GeF4 [I-43m] was studied in LDA (remark: without LO-TO splitting), where its top zone-centre optical mode equals 747 1/cm.

HfTaNi6 [P-6m2] was studied in HSE06, where its single-crystal elastic constant C33 equals 384.8 GPa, its single-crystal elastic constant C44 equals 71.66 GPa, its VRH Poisson's ratio equals 0.307, its longitudinal acoustic velocity (polycrystalline average) equals 5.364 km/s, its transverse acoustic velocity v_T in polycrystalline form equals 2.833 km/s and its Debye temperature from elastic constants equals 409.1 K.